gold aluminum chloride AuAlCl₄ (space group C2/m, #12), P = 1 GPa
functional: PBE+D3(BJ)
maximum distance from Al to its first-shell neighbors: 2.356 angstrom
change in cell volume: -5.585 %

indium aluminum arsenide InAl₂As₃ (space group C222, #21), +0.8% uniaxial strain parallel to [010]
functional: PBEsol
maximum distance from Al to its first-shell neighbors: 2.485 angstrom
⟨ε⊥⟩: -0.273 %

AlB₃N₄ (space group Imm2, #44), P = 1.5 GPa
functional: PBE+D3(BJ)
maximum distance from Al to its first-shell neighbors: 1.697 angstrom
change in cell volume: -4.178 %

scandium aluminum oxide ScAl₃O₆ (space group Cm, #8), (100)-plane biaxial strain: +1%
functional: PBE
maximum distance from Al to its first-shell neighbors: 2.211 angstrom
out-of-plane strain ε⊥ for the (100) orientation: -0.738 %

In2AlN3 (space group Imm2), -1.2% uniaxial strain along [001]
functional: PBEsol
maximum distance from Al to its first-shell neighbors: 1.947 angstrom
⟨ε⊥⟩: 0.464 %

lutetium aluminum niobium oxide Lu₄AlNbO₁₀ (space group Cc, #9), (001)-plane biaxial strain: +1.5%
functional: PBE
maximum distance from Al to its first-shell neighbors: 1.835 angstrom
out-of-plane strain ε⊥ for the (001) orientation: -0.970 %

gallium aluminum nitride Ga₂AlN₃ (space group Imm2, #44), +2% uniaxial strain parallel to [010]
functional: r²SCAN
maximum distance from Al to its first-shell neighbors: 1.897 angstrom
⟨ε⊥⟩: -0.499 %

niobium aluminum nitride Nb₄AlN₅ (space group C2/m, #12), (100)-plane biaxial strain: -3%
functional: r²SCAN
maximum distance from Al to its first-shell neighbors: 2.039 angstrom
out-of-plane strain ε⊥ for the (100) orientation: 3.474 %

Al₃P₂As (space group C222, #21), (001)-plane biaxial strain: +2.4%
functional: PBEsol
maximum distance from Al to its first-shell neighbors: 2.458 angstrom
out-of-plane strain ε⊥ for the (001) orientation: -2.550 %

Ta-Co-Al compound TaCoAl₂ (space group Fmmm, #69), +1.6% uniaxial strain parallel to [010]
functional: PBEsol
maximum distance from Al to its first-shell neighbors: 2.752 angstrom
⟨ε⊥⟩: -0.466 %

indium gallium aluminum phosphide InGaAlP₃ (space group Imm2, #44), (001)-plane biaxial strain: -1%
functional: PBE
maximum distance from Al to its first-shell neighbors: 2.393 angstrom
out-of-plane strain ε⊥ for the (001) orientation: 0.953 %

Ru-Ir-Cu-Al compound Ru₄IrCu₃Al₆ (space group Amm2, #38), (001)-plane biaxial strain: +0.5%
functional: r²SCAN
maximum distance from Al to its first-shell neighbors: 3.208 angstrom
out-of-plane strain ε⊥ for the (001) orientation: -0.380 %

ordered Ga₀.₈Al₀.₂P (space group Imm2, #44), (010)-plane biaxial strain: -1%
functional: PBE
maximum distance from Al to its first-shell neighbors: 2.375 angstrom
out-of-plane strain ε⊥ for the (010) orientation: 0.548 %

Al₂TaNbN₄O₂ (space group P1, #1), (001)-plane biaxial strain: -1%
functional: PBE
maximum distance from Al to its first-shell neighbors: 1.905 angstrom
out-of-plane strain ε⊥ for the (001) orientation: 0.993 %

Co-Ni-Cu-Al compound CoNiCuAl₃ (space group Pm, #6), (010)-plane biaxial strain: -1.5%
functional: PBEsol
maximum distance from Al to its first-shell neighbors: 3.011 angstrom
out-of-plane strain ε⊥ for the (010) orientation: 2.040 %

indium gallium aluminum nitride InGaAlN₃ (space group Cm, #8), (010)-plane biaxial strain: +1.2%
functional: PBE
maximum distance from Al to its first-shell neighbors: 1.985 angstrom
out-of-plane strain ε⊥ for the (010) orientation: -0.749 %

chromium aluminum boride CrAlB₃ (space group Cm, #8), (001)-plane biaxial strain: -2%
functional: PBEsol
maximum distance from Al to its first-shell neighbors: 2.511 angstrom
out-of-plane strain ε⊥ for the (001) orientation: 0.735 %

Al₃B₅N₈ (space group Pmm2, #25), P = 3 GPa
functional: rev-vdW-DF2
maximum distance from Al to its first-shell neighbors: 1.874 angstrom
change in cell volume: -6.584 %

InAlAsSb (space group Pmm2, #25), (001)-plane biaxial strain: +0.5%
functional: PBE
maximum distance from Al to its first-shell neighbors: 2.678 angstrom
out-of-plane strain ε⊥ for the (001) orientation: -0.505 %

LiCaAlP2 (space group Pmmm), -2.25% biaxial strain in the (001) plane
functional: PBE
maximum distance from Al to its first-shell neighbors: 2.443 angstrom
out-of-plane strain ε⊥ for the (001) orientation: 3.802 %

AlB2N3 (space group Amm2)
functional: rev-vdW-DF2
maximum distance from Al to its first-shell neighbors: 1.811 angstrom

indium gallium aluminum antimonide InGaAlSb₃ (space group Imm2, #44)
functional: PBEsol
maximum distance from Al to its first-shell neighbors: 2.679 angstrom

CoAl7 (space group Pmmm), +1% biaxial strain in the (001) plane
functional: PBEsol
maximum distance from Al to its first-shell neighbors: 2.930 angstrom
out-of-plane strain ε⊥ for the (001) orientation: -0.722 %

copper aluminum antimonide Cu₂AlSb (space group Pmn2₁, #31), -1.5% uniaxial strain parallel to [001]
functional: PBE
maximum distance from Al to its first-shell neighbors: 2.654 angstrom
⟨ε⊥⟩: 0.675 %

CoRh2CuAl8 (space group Cmmm), -3% biaxial strain in the (100) plane
functional: PBE
maximum distance from Al to its first-shell neighbors: 2.935 angstrom
out-of-plane strain ε⊥ for the (100) orientation: 1.747 %

Li2NiAlO4 (space group C2/m), +1.5% biaxial strain in the (001) plane
functional: PBEsol
maximum distance from Al to its first-shell neighbors: 1.942 angstrom
out-of-plane strain ε⊥ for the (001) orientation: -0.871 %

Pt-Cu-Al compound PtCu₂Al₃ (space group Fmm2, #42), P = 3 GPa
functional: r²SCAN
maximum distance from Al to its first-shell neighbors: 3.250 angstrom
change in cell volume: -2.046 %

scandium molybdenum aluminum carbide Sc₂Mo₄Al₃C₃ (space group Cmcm, #63), (001)-plane biaxial strain: -0.8%
functional: PBE
maximum distance from Al to its first-shell neighbors: 2.809 angstrom
out-of-plane strain ε⊥ for the (001) orientation: 0.567 %

indium gallium aluminum antimonide In₂GaAl₂Sb₅ (space group Cm, #8), (001)-plane biaxial strain: -4.5%
functional: r²SCAN
maximum distance from Al to its first-shell neighbors: 2.652 angstrom
out-of-plane strain ε⊥ for the (001) orientation: 3.773 %

AlB₂N₂P (space group Imm2, #44), (001)-plane biaxial strain: -2.4%
functional: PBEsol
maximum distance from Al to its first-shell neighbors: 1.858 angstrom
out-of-plane strain ε⊥ for the (001) orientation: 0.783 %

zinc indium aluminum oxide Zn₂InAl₃O₈ (space group Cm, #8), (010)-plane biaxial strain: -1.5%
functional: PBE
maximum distance from Al to its first-shell neighbors: 2.049 angstrom
out-of-plane strain ε⊥ for the (010) orientation: 1.502 %

ordered Ga₀.₇₅Al₀.₂₅As (space group Amm2, #38)
functional: PBE
maximum distance from Al to its first-shell neighbors: 2.484 angstrom